First-principles data

Task: estimate the PBEsol result for alpha-cristobalite germanium dioxide.
Answer: orientationally averaged effective hole mass (harmonic average) 2.857 m_e